Simulation summary

According to detailed balance with unit sticking on rev-vdW-DF2, CHCCHCCF2 adsorbed on θ-CuAl2(101) (Al/Cu-terminated) (remark: this method missed its lab check on binding energies) has a log10 of the rate constant for desorption in s⁻¹ at 200 °C of -12.4, a log10 of the rate constant for desorption in s⁻¹ at 300 °C of -6.7 and a log10 of the rate constant for desorption in s⁻¹ at 400 °C of -2.8. At the detailed balance with unit sticking on optB88-vdW//rev-vdW-DF2 level, Ni(dmap)2 adsorbed on Ni/Si-terminated NiSi(111) (dmap: 1-dimethylamino-2-propoxide) (remark: the same calculation in rev-vdW-DF2 missed its lab check on binding energies; some starts fell apart, so it may be short-lived) shows a log10 of the rate constant for desorption in s⁻¹ at 200 °C of -33.7, a log10 of the rate constant for desorption in s⁻¹ at 300 °C of -24.8 and a log10 of the rate constant for desorption in s⁻¹ at 400 °C of -18.6. At the detailed balance with unit sticking on optB88-vdW//rev-vdW-DF2 level, C2H6 on Al/Ru-terminated RuAl(110) (remark: the same calculation in rev-vdW-DF2 missed its lab check on binding energies) shows a log10 of the rate constant for desorption in s⁻¹ at 200 °C of 10.7, a log10 of the rate constant for desorption in s⁻¹ at 300 °C of 11.4 and a log10 of the rate constant for desorption in s⁻¹ at 400 °C of 11.8. At the detailed balance with unit sticking on optB88-vdW//rev-vdW-DF2 level, CH3F surface species on a Ni2Al3(10-11) slab with aluminum termination (remark: the same calculation in rev-vdW-DF2 missed its lab check on binding energies) shows a log10 of the rate constant for desorption in s⁻¹ at 200 °C of 11.0, a log10 of the rate constant for desorption in s⁻¹ at 300 °C of 11.5 and a log10 of the rate constant for desorption in s⁻¹ at 400 °C of 11.8.